r2SCAN+rVV10 run on tetragonal (P42/nmc) HfO2 with Mg on 3.12% of the cation sites and compensating vacancies on 1.56% of the O sites, clamped to the polar phase's (111) plane at +1% biaxial strain, in its own lowest orientation, one quasi-random Hf31MgO63 cell (remark: the tetragonal cell is distorted, and is tetragonal only on average) finished: average Bader charge of Mg = 1.77 e, average Bader charge of Hf = 2.73 e, average Bader charge of O = -1.37 e
r2SCAN+rVV10 run on polar Pca2₁ Hf0.5Zr0.5O2 containing Mg on 3.12% of cation sites together with compensating O-site vacancies on 1.56% of O sites, (001) epitaxial film, -2% biaxial strain, alloy modeled by one Zr16Hf15MgO63 SQS finished: average Bader charge of Mg = 1.76 e, average Bader charge of Hf = 2.72 e, average Bader charge of Zr = 2.68 e, average Bader charge of O = -1.36 e
r2SCAN+rVV10 run on polar Pca2₁ ZrO2 containing Mg on 3.12% of cation sites together with compensating O-site vacancies on 1.56% of O sites, (111) epitaxial film, -1% biaxial strain, alloy modeled by one Zr31MgO63 SQS finished: average Bader charge of Mg = 1.77 e, average Bader charge of Zr = 2.69 e, average Bader charge of O = -1.35 e
r2SCAN+rVV10 run on zinc blende ZnO doped with 75% Mg on the cation sites, no applied stress, one SQS realization with cell contents Mg36Zn12O48 finished: average Bader charge of Mg = 1.73 e, average Bader charge of Zn = 1.25 e, average Bader charge of O = -1.61 e
r2SCAN+rVV10 run on monoclinic P21/c HfO2 with 9.38% cation-site Mg doping and 4.69% of O sites vacant for charge compensation, no applied stress, one SQS realization with cell contents Hf29Mg3O61 finished: average Bader charge of Mg = 1.77 e, average Bader charge of Hf = 2.71 e, average Bader charge of O = -1.38 e
r2SCAN+rVV10 run on ZrO2, tetragonal, S.G. P42/nmc, cation sites 3.12% Mg and 3.12% W, no applied stress, one SQS realization with cell contents Zr30MgWO64 finished: average Bader charge of Mg = 1.77 e, average Bader charge of Zr = 2.69 e, average Bader charge of W = 3.14 e, average Bader charge of O = -1.34 e
r2SCAN+rVV10 run on P21/c ZrO2 with 3.12% of the cations replaced by Mg and 3.12% by Mo, no applied stress, one SQS realization with cell contents Zr30MgMoO64 finished: average Bader charge of Mg = 1.78 e, average Bader charge of Zr = 2.68 e, average Bader charge of Mo = 2.84 e, average Bader charge of O = -1.33 e
r2SCAN+rVV10 run on polar Pca2₁ Hf0.5Zr0.5O2 containing Mg on 6.25% of cation sites together with compensating O-site vacancies on 3.12% of O sites, no applied stress, one SQS realization with cell contents Hf15Zr15Mg2O62 finished: average Bader charge of Mg = 1.77 e, average Bader charge of Hf = 2.72 e, average Bader charge of Zr = 2.69 e, average Bader charge of O = -1.37 e
DFT-r2SCAN run on random zinc-blende Cd0.5Mg0.5Te alloy finished: average Bader charge of Mg = 1.60 e, average Bader charge of Cd = 0.63 e, average Bader charge of Te = -1.12 e
r2SCAN+rVV10 run on wurtzite ZnO with 66.7% Mg on the cation sublattice, no applied stress, one SQS realization with cell contents Mg32Zn16O48 finished: average Bader charge of Mg = 1.73 e, average Bader charge of Zn = 1.27 e, average Bader charge of O = -1.58 e
r2SCAN+rVV10 run on wurtzite ZnO with 66.7% Mg on the cation sublattice, (0001) epitaxial film, -1% biaxial strain, alloy modeled by one Mg32Zn16O48 SQS finished: average Bader charge of Mg = 1.73 e, average Bader charge of Zn = 1.26 e, average Bader charge of O = -1.58 e
r2SCAN+rVV10 run on tetragonal (P42/nmc) HfO2:Mg with Mg at a cation-site fraction of 6.25% and compensating V_O at an O-site fraction of 3.12%, epitaxial constraint: polar phase (001), biaxial strain 0%, orientation of lowest energy for this phase, 1 SQS, Hf30Mg2O62 (remark: the tetragonal cell is distorted, and is tetragonal only on average) finished: average Bader charge of Mg = 1.77 e, average Bader charge of Hf = 2.73 e, average Bader charge of O = -1.38 e
r2SCAN+rVV10 run on monoclinic P21/c ZrO2 with 6.25% cation-site Mg doping and 3.12% of O sites vacant for charge compensation, epitaxial constraint: polar phase (001), biaxial strain -2%, orientation of lowest energy for this phase, 1 SQS, Zr30Mg2O62 finished: average Bader charge of Mg = 1.76 e, average Bader charge of Zr = 2.67 e, average Bader charge of O = -1.35 e